NiAs-type CuSn; WC; average DOS within approximately ±0.2 eV of the Fermi level 0.320 states/eV per atom; average band velocity magnitude at E_F 11.22 10⁵ m/s
tetragonal BiPb₂Sr [P4/mmm, tetragonal], under biaxial strain of +1.6% in the (110) plane, other dimensions fixed; vdW-DF-C09 (remark: doubtful); average DOS within approximately ±0.2 eV of the Fermi level 0.570 states/eV per atom
hexagonal NPdTi₂ [P6₃/mmc, hexagonal]; HISS; average DOS within approximately ±0.2 eV of the Fermi level 0.527 states/eV per atom
orthorhombic AlC₄Hf₂Ta [Pmmm, orthorhombic]; DFT (r2SCAN); average DOS within approximately ±0.2 eV of the Fermi level 0.113 states/eV per atom
tetragonal As₂Si₂TaTi [P4mm, tetragonal], fixed TaVSi₂As₂ cell; r2SCAN+SOC; average DOS within approximately ±0.2 eV of the Fermi level 0.248 states/eV per atom
rhombohedral CaPd₂Sn [R3̄m, rhombohedral]; DFT (PBEsol); average DOS within approximately ±0.2 eV of the Fermi level 0.499 states/eV per atom; average band velocity magnitude at E_F 6.939 10⁵ m/s; arithmetic mean of the Voigt and Reuss shear moduli 30.56 GPa; isotropic Young's modulus in the Voigt–Reuss–Hill (VRH) scheme 76.22 GPa; second-order elastic constant C11 167.2 GPa; second-order elastic constant C12 79.69 GPa
trigonal BaIrO₆Si [P312, trigonal], uniaxially strained by +2% along [112̄0], zero transverse strain; r2SCAN+rVV10; average DOS within approximately ±0.2 eV of the Fermi level 0.207 states/eV per atom; spin polarisation near the Fermi level 61.40 %; largest on-site spin moment 1.249 μB; ΔE vs. the undeformed cell 4.094 meV per atom; σ (uniaxial, tension positive) 4.699 GPa
cubic Ag₂Sb [Fm3̄m, cubic]; AM05; average DOS within approximately ±0.2 eV of the Fermi level 0.388 states/eV per atom; average band velocity magnitude at E_F 8.936 10⁵ m/s
tetragonal ordered Hf₀.₅Zr₀.₅RuSb [P4̄m2, tetragonal], uniaxially strained by +2.4% along [110], zero transverse strain; rVV10; average DOS within approximately ±0.2 eV of the Fermi level 1.393 states/eV per atom; ΔE vs. the undeformed cell 7.205 meV per atom; σ (uniaxial, tension positive) 4.344 GPa
rhombohedral C₅Mo₂Si₃ [R3m, rhombohedral]; hybrid DFT (HSE06); average DOS within approximately ±0.2 eV of the Fermi level 0.219 states/eV per atom
HfSe [F-43m]; hybrid DFT (HSE06); average DOS within approximately ±0.2 eV of the Fermi level 1.184 states/eV per atom; average band velocity magnitude at E_F 3.174 10⁵ m/s
corundum O₃V₂; DFT (PBEsol); average DOS within approximately ±0.2 eV of the Fermi level 0.305 states/eV per atom; spin polarisation near the Fermi level 22.88 %; largest on-site spin moment 0.863 μB [experiment: ordered moment = 1.2 μB (for V)]
orthorhombic AgAl₂CaZn [Imm2, orthorhombic]; AM05; average DOS within approximately ±0.2 eV of the Fermi level 0.431 states/eV per atom
Ga2AlPBi2 [Imm2]; DFT (PBEsol); average DOS within approximately ±0.2 eV of the Fermi level 0.064 states/eV per atom; arithmetic mean of the Voigt and Reuss shear moduli 25.95 GPa; isotropic Young's modulus in the Voigt–Reuss–Hill (VRH) scheme 66.81 GPa; Hill-averaged Poisson ratio 0.287; isotropic aggregate V_P 3.743 km s⁻¹; transverse wave speed c_T in a polycrystalline solid 2.045 km s⁻¹
orthorhombic C₂NbTi [Pmmn, orthorhombic], fixed ZrTiC₂ cell; WC; average DOS within approximately ±0.2 eV of the Fermi level 0.355 states/eV per atom
tetragonal GaTl₂Zr [I4/mmm, tetragonal]; DFT (PBEsol); average DOS within approximately ±0.2 eV of the Fermi level 0.329 states/eV per atom; average band velocity magnitude at E_F 7.086 10⁵ m/s; arithmetic mean of the Voigt and Reuss shear moduli 45.69 GPa; isotropic Young's modulus in the Voigt–Reuss–Hill (VRH) scheme 116.2 GPa; second-order elastic constant C11 131.6 GPa; second-order elastic constant C12 87.66 GPa
trigonal CSe₂TaV [P3m1, trigonal], +0.75% biaxial strain parallel to (112̄0); r2SCAN+D3(BJ); average DOS within approximately ±0.2 eV of the Fermi level 0.223 states/eV per atom; ΔE vs. the undeformed cell 0.999 meV per atom; average in-plane normal stress (+ tensile, − compressive) 1.310 GPa
NbPd2 [I4/mmm]; optB88-vdW; average DOS within approximately ±0.2 eV of the Fermi level 0.734 states/eV per atom; average band velocity magnitude at E_F 3.223 10⁵ m/s
orthorhombic InPt₂Zn [Pmm2, orthorhombic], +1% biaxial strain parallel to (010); AM05; average DOS within approximately ±0.2 eV of the Fermi level 0.274 states/eV per atom; average band velocity magnitude at E_F 10.24 10⁵ m/s; ΔE vs. the undeformed cell 2.728 meV per atom; average in-plane normal stress (+ tensile, − compressive) 2.557 GPa
TiAu4 [I4/m], +2.4% biaxial strain in the (110) plane, other dimensions held; DFT (PBEsol) (remark: doubtful: the average over energy may be far from the value at the Fermi level itself, and can even change the other way); average DOS within approximately ±0.2 eV of the Fermi level 0.729 states/eV per atom
monoclinic BiSc₄Te₄ [C2/m, monoclinic]; OFR2; average DOS within approximately ±0.2 eV of the Fermi level 0.382 states/eV per atom
rhombohedral Te₄VW [R3m, rhombohedral], fixed WMoTe₄ cell; DFT (LDA); average DOS within approximately ±0.2 eV of the Fermi level 0.336 states/eV per atom; spin polarisation near the Fermi level -2.02 %; largest on-site spin moment 1.006 μB
hexagonal PtRhSi₂Ti₂ [P6̄m2, hexagonal]; hybrid DFT (HSE06); average DOS within approximately ±0.2 eV of the Fermi level 0.458 states/eV per atom; arithmetic mean of the Voigt and Reuss shear moduli 63.36 GPa; isotropic Young's modulus in the Voigt–Reuss–Hill (VRH) scheme 172.2 GPa; second-order elastic constant C11 368.4 GPa; second-order elastic constant C12 169.1 GPa; second-order elastic constant C13 146.4 GPa
orthorhombic Sc₃Te [Cmcm, orthorhombic], fixed Sc₃Se cell; DFT (LDA); average DOS within approximately ±0.2 eV of the Fermi level 0.970 states/eV per atom
trigonal Se₃TaTeW [P3m1, trigonal], under biaxial strain of +3% in the (0001) plane, other dimensions fixed; rev-vdW-DF2; average DOS within approximately ±0.2 eV of the Fermi level 0.502 states/eV per atom
monoclinic ordered K₁.₅Na₀.₅N₂Cl [Cm, monoclinic]; AM05; average DOS within approximately ±0.2 eV of the Fermi level 0.546 states/eV per atom
CoPdAgIn [Pmmm], +3% shear strain between [001] and [010]; v2-sregTM; average DOS within approximately ±0.2 eV of the Fermi level 0.410 states/eV per atom; average band velocity magnitude at E_F 4.893 10⁵ m/s; spin polarisation near the Fermi level -12.64 %; largest on-site spin moment 1.723 μB